crystal; space group; theory; DOS within ~0.2 eV of EF [states/eV per atom]; average electron speed at the Fermi level [10⁵ m/s]
RuRhZnSn; F-43m; r2SCAN meta-GGA; 0.285; 7.939